Formula; Symmetry; Method; Magnetic moment [μB/atom]
FeSc5N6; P-3m1; DFT-PBE; 0.08